body-centered tetragonal indium, (001) surface, film thickness 11.4 Å | DFT-PBE (remark: doubtful) | density of states within about 0.2 eV of the Fermi level 0.629 states/eV per atom
trigonal Si₂GeSn (space group P3m1), (112̄0) surface, slab thickness 4.1 Å, H-passivated | PW91 | electron affinity 2.95 eV
hexagonal SrAu₅ (space group P6/mmm), neutral vacancy on the Sr sublattice, supercell of 54 atoms, under gold-rich conditions | DFT (r2SCAN) | formation energy 0.30 eV
triclinic CaAl₂Ga₂O₇ (space group P1̄) | DFT-PBE | electron effective mass 0.40 m_e
tetragonal Sr₂Pb₃ (space group P4/mbm) | optB88-vdW | formation energy -0.50 eV/atom
tetragonal Y₂ScInN₄ (space group I4/mmm), (100) surface, film thickness 7.2 Å | DFT (LDA) (remark: doubtful: the gap is so narrow that the bands may be crossed or inverted) | calculated band gap 0.14 eV
trigonal Ti₃Ta₃Al₂C₄ (space group P3̄m1), neutral vacancy on the C sublattice (site 1 of 2), 48 atoms per supercell | DFT-PBEsol | mean outward shift of the defect site's first shell of neighbours 0.050 Å | largest shift of a host atom 0.055 Å
rhombohedral Co₄SiGe₃ (space group R3), Zn replacing Co (next to 6 Co, 6 Ge and 1 Si), biaxial ε∥ = +1% in (0001) ({111} in cubic indices), 25% Zn | WC | calculated gap between filled and empty levels 0.000 eV
rhombohedral zinc tin antimonide (space group R3m) | DFT (LDA) | volume 30.8 Å³/atom
rhombohedral In₃AlO₆ (space group R3) | GW (G0W0@PBE) | calculated band gap 3.49 eV
InI (space group Cmcm), (010) surface, 6.2 Å film | DFT (r2SCAN) | ionization potential 5.05 eV
orthorhombic BaBiO₂Cl (space group Cmcm), (100) surface, film thickness 8.7 Å | DFT (LDA) | electron affinity 3.26 eV
orthorhombic InAlAsSb (space group P222₁), (110) surface, film thickness 8.8 Å | DFT-PBE | electron affinity 3.84 eV
cubic lithium arsenide (space group Fm3̄m), (110) surface, film thickness 19.5 Å | TPSS | ionization potential 3.96 eV
hexagonal HfFeGe (space group P6̄2m) | DFT-PBE | density of states within about 0.4 eV of the Fermi level 0.676 states/eV per atom
rhombohedral IGZO (space group R3m) | DFT-PBE | volume 12.1 Å³/atom